Calculated properties

orthorhombic InGa2S4 (indium gallium sulfide) (space group Imm2) / r²SCAN+rVV10 / formation energy: -0.76 eV/atom
triclinic K18Ni10Sn11O40 (potassium nickel tin oxide) (space group P1) / r²SCAN+U / formation energy: -1.68 eV/atom
tetragonal ThCo4Pb intermetallic (space group I-4m2) / r2SCAN / density: 11.36 g/cm³ / energy above competing phases: 240 meV/atom / cohesive energy: 4.53 eV/atom / states at Fermi level: 0.33 per eV per atom
orthorhombic Ag2GeS3 (space group Cmc2_1) / r²SCAN+rVV10 / net magnetic moment: 0.00 μB/atom
trigonal CaBAsO5 (space group P3_1) / r2SCAN / volume: 11.5 Å³/atom
Sc4GeP2Se (space group P4/mmm) / r2SCAN / formation energy: -1.54 eV/atom
K2Ti2O5 (space group C2/m) / r²SCAN+rVV10 / theoretical band gap: 3.79 eV
rhombohedral Li2PbTeO6 (space group R-3) / r²SCAN+rVV10 / density: 6.68 g/cm³ / energy above competing phases: 19 meV/atom / cohesive energy: 4.08 eV/atom
tiemannite (HgSe) / r²SCAN+rVV10 / formation energy: -0.23 eV/atom; vs lab value: formation enthalpy = -59.413 kJ/mol (sphalerite, 298 K)
rhombohedral YScSeS (space group R3m), (01-12) slab / RPBE / adsorption energy of whole N2 in RPBE: -1.37 eV
Ba4CuAgBi2 (space group P4/mmm) / r²SCAN+rVV10 / volume: 35.9 Å³/atom
tetragonal Pt2CuAl intermetallic (space group I4/mmm) / r2SCAN / volume: 13.7 Å³/atom
orthorhombic WNiPt intermetallic (space group Ama2), (001) slab, NSP calculation / r2SCAN / surface energy: 2.94 J/m2
orthorhombic AcInO3 (actinium indium oxide) (space group Pnma), start: r²SCAN / GW (G0W0@r²SCAN) / theoretical band gap: 4.32 eV
orthorhombic Ca4Sb6O13 (space group Amm2) / HSE06 / formation energy: -1.93 eV/atom
orthorhombic PbSn3O8 (lead tin oxide) (space group Cmmm) / r2SCAN / net magnetic moment: 0.00 μB/atom
Rb2Ga7Te (space group Cmce) / r²SCAN+rVV10 / elongation of the equilibrium shape: 1.02 / flatness of the equilibrium shape: 3.37 / share of the equilibrium shape on its main form of face: 65 % / mean surface energy of the equilibrium shape: 0.27 J/m² / formation energy of a 5 nm particle: -0.263 eV per atom / sphericity of the equilibrium shape: 0.70
La2ThO3Te2 (space group P4/nmm) / r2SCAN / density: 7.53 g/cm³ / energy above competing phases: 46 meV/atom / cohesive energy: 6.51 eV/atom
cubic Rb3Bi2(PO4)3 (space group Ia-3d) / HSE06 / theoretical least direct gap: 3.78 eV / theoretical band gap with spin-orbit coupling: 3.36 eV
trigonal SrZr2CN2 (space group P-3m1) / r2SCAN / formation energy: -1.36 eV/atom
monoclinic Zn12ScZrTi4O7N11 (space group Pc) / HSE06 / net magnetic moment: 0.00 μB/atom
B2SeS (space group R3m), interstitial H / r²SCAN+rVV10, against HSE06's band edges / defect's donor level, below the conduction-band bottom: 1.60 eV / defect's acceptor level, above the valence-band top: 1.19 eV / defect's deepest level, from the nearer band edge: 1.19 eV / formation energy of interstitial H⁺ at the valence-band top: 1.39 eV
tetragonal KAl3As2S2 (space group I-4m2) / r²SCAN+rVV10 / shear modulus: 27 GPa / Young's modulus: 69 GPa
trigonal TiFeOs2Al2 intermetallic (space group P-3m1) / r2SCAN / net magnetic moment: 0.00 μB/atom
hexagonal CsTbS2 (cesium terbium sulfide) (space group P6_3/mmc) / r²SCAN+rVV10 / formation energy: -2.18 eV/atom
α-Sn (space group Fd-3m) / r2SCAN / net magnetic moment: 0.00 μB/atom
Sr2Ag2SeSF2 (space group P4mm) / evGW0 from r²SCAN / least direct gap by evGW0: 2.74 eV
rhombohedral Sc18GeTe28 (space group R3) / r²SCAN+rVV10 / net magnetic moment: 0.00 μB/atom
trigonal NiCuAl3 intermetallic (space group P-3m1), (10-12) slab / the study of adsorption in HSE06+D4 (starting from r²SCAN's structures) / adsorption energy of H by HSE06+D4: -0.31 eV
monoclinic Cr4C3 (chromium carbide) (space group C2/m) / PBEsol / theoretical band gap: 0.00 eV
monoclinic GdAl23Ge6O48 (space group Pm) / r2SCAN / bulk modulus: 191 GPa
tetragonal Ni15Pt16Be32 intermetallic (space group I4mm), NSP calculation / r2SCAN / formation energy: -0.63 eV/atom